Computed values

| formula | symmetry | system | method | remark | result |
|---|---|---|---|---|---|
| zircon-type hafnium silicate | - | antisite Si on the Hf sublattice neighboring antisite Si on the Hf sublattice, charge +3, C1 symmetry, local vibrational mode: the 4th highest of 4 found about its light atoms, in a phonon gap | r2SCAN | its lab check passed, but had no case like this; further local modes may be missing; may lie within the host's longitudinal optical band | harmonic wavenumber 710 cm-1; harmonic wavenumber (³⁰Si in place of ²⁸Si at both of the defect's Si) 705 cm-1 |
| vapor-phase ligand metathesis of WBr5 with SiH2Cl2 giving WBr4Cl and SiH2BrCl | - | - | PBE0-D3(BJ)//ωB97X-D3(BJ) | not checked against measurements; strong spin-orbit coupling is left out | activation enthalpy at 298 K (from separated reactants, doublet path) 53.4 kJ/mol |
| a Ga vacancy near the interface of pseudomorphic Al0.5Ga0.5N on GaN(0001) | - | 1.6 Å into the GaN from interface 2, the N face, (000-1), of GaN against Al0.5Ga0.5N, at a site bonded to 4 N | HSE06 | one site in one model; this method missed its lab check | effective correlation energy U (charge -1) 0.42 eV; effective correlation energy U (charge -2) 0.46 eV |
| non-crystalline In–Ga–Zn oxide with [In]:[Ga]:[Zn] = 1:4:1 | - | O atom (bonded to 3 Ga; 2.34 Å from the defect) at interstitial H (charge -1; as a hydroxyl; nearest metals Ga at 2.4 Å, Zn at 2.4 Å, Ga at 2.5 Å, Ga at 2.5 Å and In at 2.8 Å) | r2SCAN | not checked against measurements; a learned potential made the glass; metals trap two of the electrons, and in HSE06 such forms are almost never as stable as charge +1; without the cell's charged background, about 0.2 eV higher per unit of positive charge; with the core hole its sign may differ | initial-state O 1s binding-energy shift (relative to its element's mean in the defect-free film) -0.03 eV; initial-state O 1s binding-energy shift (relative to the same atom without the defect) -0.32 eV |
| Mo(110)–amorphous Al2O3–Mo(110) junction with O added at an areal density of 6.2 nm⁻² | - | Al atom (bonded to 4 O at 1.78 to 1.90 Å and 1 Mo at 3.14 Å; 2.2 Å from the defect's centre; 2.4 Å into the amorphous Al2O3 from the electrode's outer plane) at an O vacancy (1.2 Å outside the electrode's outer plane) in a stack | LAK ΔSCF on r²SCAN geometries | atoms' shifts narrowly missed their lab check; one small model of the interface; the stack has a lower, rebuilt form; the frozen core made Al's shifts 12% off in test molecules | core-level Al 2p binding-energy shift (relative to the same atom without the defect) -0.34 eV |
| (101) surface of α-cristobalite SiO2 with 4.9 Q³ silanols/nm² | - | band of the bend of OH bonded to two Hf (the lower in wavenumber of 2 such; one mode per cell) at the reacting site after the step Hf-O-H* + Hf(NMe2)4 → Hf-O-Hf(NMe2)3* + HNMe2 (earlier: HfCl4 binds at O-H and loses Cl as HCl, then H2O replaces the grafted group's Cl with OH, releasing HCl (three times)), in-plane cell area of 1.6 nm² | rev-vdW-DF2 | not checked against measurements; the product may have lower forms | infrared intensity (per cell, field normal to the surface) 48 km/mol |
| clean amorphous Al2O3 surface | - | ligand transfer O* + NbCl5 → O-NbCl4* + Cl*, which hands Cl to a top Al atom (originally bonded to 3 O), surface area of 1.11 nm² per cell | r²SCAN+rVV10 | not checked against measurements; a higher saddle may lie on the way; a ligand has nearly transferred in the adsorbed state; one patch of a glass that a learned potential made | activation barrier (from the adsorbed state) 0.81 eV |
| slab model of the orthorhombic Pca21 Hf0.5Zr0.5O2 (011) surface (free-standing, 4 cation layers) | - | spontaneous polarization along c, Hf/Zr/Hf/Zr plane sequence, 3 H2O/37 Å² adsorbed on each face, 1 H⁺/37 Å² shifted from the + face to the − face | LDA on r²SCAN+rVV10 geometries | not checked against measurements; some molecules are loosely bound and turn easily; sensitive to the arrangement of H | vacuum level at the polarization's positive face minus that at its negative face 0.16 eV |
| Ni3Si | Pm-3m | Nb migration by the vacancy mechanism, on Ni's site, paired with a vacancy of Ni | r2SCAN | not checked against measurements; an upper bound; activation energies built on it missed their lab check | migration barrier (in all three dimensions) 1.14 eV; top of the highest hop in which the guest moves (above the lowest guest-vacancy pair) 0.32 eV |
| bare TiSi2 (001) substrate (C54 phase) | - | C atom (bonded to 3 H and N; C-N 1.47 Å; one of 3 alike) of intact adsorbed W(NtBu)2(NMe2)2, surface concentration Γ = 0.64 nm⁻² | RPBE ΔSCF on r²SCAN+rVV10 geometries | not checked against measurements; the thin slab distorts; the surface is metastable, as it has a lower form; partly dissociated, with a bond stretched by over 18%; a bond of the surface opens | core-level C 1s binding-energy shift (relative to C bonded to 3 H and N in gaseous W(NtBu)2(NMe2)2, after adding the adsorbate-free surface's work function) -1.96 eV |
| beta-gallium oxide | #12 | Mg incorporated on the Ga sublattice neighboring Ca incorporated on the Ga sublattice, ground-state structure at each charge state q | HSE06 | the pair may not be bound; not checked against measurements | relaxation volume (charge -2, Fermi level at the valence band top) 16.7 Å³; relaxation volume (charge -2, Fermi level at the conduction band bottom) 1.9 Å³; slope of the formation energy with tensile biaxial strain in the (001) plane (charge -2, Fermi level at the valence band top) -301 meV/%; slope of the formation energy with tensile strain under uniaxial stress along [100] (charge -2, Fermi level at the valence band top) -69 meV/% |
| substitutional Al_Ti at the coincidence-site interface of C54-structure TiSi2(001) with bcc-Ta(110) | - | area per solute atom 1.18 nm², surface unit cell ratio 6:15, rotation angle 10.7°, Ta strain 1.6% and 0.2%, axis convention a < b < c | PBEsol | the same calculation in r2SCAN missed its lab check; an idealized interface, with no sites tried inside the Ta; the conductor would break within itself first | Rice-Wang change in the work of separation per solute atom (negative if embrittling) (solute on the TiSi2 fracture surface) -0.21 eV |
| amorphous Ta2O5 bearing 4.7 OH groups per square nanometer | - | C atom (in C6H17HfN2O; bonded to 3 H and C; one of 2 alike) of the adsorbed product of the step O-Hf(NEtMe)3* + H2O → O-Hf(NEtMe)2(OH)* + HNEtMe (earlier: Hf(NEtMe)4 binds at O-H and loses NEtMe as HNEtMe), surface concentration Γ = 0.79 nm⁻² | r²SCAN on r²SCAN+rVV10 geometries | one small patch, and a learned potential made the glass; the surface is metastable, as it has a lower form; the product may have lower forms | Bader charge of C (ground state) 0.01 e; Bader charge of C (with the core hole, counting its charge) -1.10 e; adsorbate's gain of Bader electrons with the core hole (which overstates the charge transfer) 0.06; range of the initial-state C 1s shifts over the like atoms (highest less lowest) 0.20 eV |
| reaction Ru(chd)(CO)3* → Ru(chd)(CO)2* + CO* on Ru(10-15) precovered with 5.9 NH per nm² | - | 1.69 nm² cell, chd: 1,3-cyclohexadiene | rev-vdW-DF2 | the layer rearranges into a higher form than its reference, and a lower one may exist; the search may have missed a lower arrangement of the layer | Ru-C distance in the transition state (breaking bond) 2.89 Å; magnitude of the transition state's imaginary frequency (rigid slab) 37 cm-1; net Bader charge on the adsorbate in the transition state -1.23 e; zero-point correction to the forward barrier -0.04 eV |
| an extra Co atom in amorphous As2Se3 | - | charge -1, Fermi level at mid-gap, mean over cells' lowest sites | HSE06 on r²SCAN geometries | not checked against measurements; a learned potential made the glass; the guest binds to a flaw of the glass in some cells | solution energy (against a free Co atom) -3.70 eV |
| Hf0.5Zr0.5O2 (orthorhombic, (100) orientation) on SiO2 (amorphous) | - | O atom (bonded to 1 Si at 1.64 Å, 1 Hf at 2.15 Å and 1 Zr at 2.21 Å; 3.0 Å from the defect's centre; 0.1 Å into the orthorhombic Hf0.5Zr0.5O2 from the interface) at an O vacancy with added F (charge +1; 0.7 Å into the orthorhombic Hf0.5Zr0.5O2 from the interface) in a stack | r²SCAN ΔSCF on HSE06 geometries | atoms' shifts narrowly missed their lab check; one small model of the interface; the alloy is an ordered stand-in | core-level O 1s binding-energy shift (relative to the same atom without the defect) 0.35 eV |
| vapor-phase oxidative addition (OA) step Ni(CO)3 + HBr → NiHBr(CO)3 | - | - | ωB97M-V//ωB97X-D3(BJ) | this method missed its lab check on transition metals' reaction enthalpies | reaction enthalpy at 298 K -7.5 kJ/mol; Gibbs energy of reaction at 100 °C and 1 bar 45.2 kJ/mol; Gibbs energy of reaction at 200 °C and 1 bar 59.9 kJ/mol; Gibbs energy of reaction at 300 °C and 1 bar 74.5 kJ/mol; Gibbs energy of reaction at 400 °C and 1 bar 89.0 kJ/mol |
| an O vacancy near the interface of HfO2 on GaN(0001) | - | 1.5 Å into the amorphous HfO2 from interface 2, the N face, (000-1), of GaN against HfO2, at a site bonded to 3 Hf | HISS | one site in one model; shallow levels aren't counted; a nearby site is lower; a lower state of another sort isn't counted; the defect moves or rebonds away from this site; a lower structure may be missing | stable charge with the Fermi level at the VBM of GaN 2 e; stable charge with the Fermi level at the CBM of GaN 0.00 e |
| PF3 on the Ni/Si-terminated NiSi(010) surface (b < a < c setting) | - | - | optB88-vdW//rev-vdW-DF2 | the same calculation in rev-vdW-DF2 missed its lab check | adsorption energy (negative if bound) -1.04 eV; formation energy (against HF(g), PH3(g) and H2(g)) -2.58 eV |
| PFO* on Rh(100) | - | - | rev-vdW-DF2 | this method missed its lab check | formation energy (against H2O(g), PH3(g), HF(g) and H2(g)) -2.94 eV |
| interstitial H near the Si2N2O/Si(001) interface | - | amorphous Si2N2O layer, 4.5 Å away from interface 2, bonded to 1 nitrogen atom(s) when the charge is +1 and 1 when it is -1 | HSE06 | one site in one model; shallow levels aren't counted; its depth differs with its charge | stable charge across the gap of Si 1 e |
| amorphous HfO2/amorphous In2O3 heterostructure | - | added S atom (bonded to 1 O at 1.64 Å, 1 In at 2.69 Å and 2 Hf at 2.71 to 2.74 Å; 2.6 Å into the amorphous HfO2 from the interface) at an O vacancy with added S (charge +2; 2.6 Å into the amorphous HfO2 from the interface) in a stack | PBEsol ΔSCF on HSE06 geometries | atoms' shifts narrowly missed their lab check; one small model of the interface; includes a wider rearrangement of the stack | core-level S 2p3/2 binding energy (from the valence band maximum of amorphous In2O3, calibrated to one measured line) 161.84 eV |
| wurtzite gallium nitride | #186 | H interstitial neighboring the F interstitial, spin magnetic moments of 1 and 0 μB in charge states +1 and 0, respectively, metastable in charge state 0 | HISS | the same atoms are lower as another defect; such values missed their lab check | vertical emission energy if radiative (electron capture at charge +1) 1.12 eV; vertical photoionization energy (hole release from charge +1) 2.94 eV |
| non-crystalline In-Ga oxide of metal composition In:Ga = 1:5 | - | Ga atom (bonded to 6 O at 1.86 to 2.29 Å), sample 8, generated by quenching, no defect introduced | r2SCAN | such values missed their lab check; a learned potential made the glass | quadrupole coupling C_Q of ⁷¹Ga -14.3 MHz; field-gradient asymmetry η 0.66 |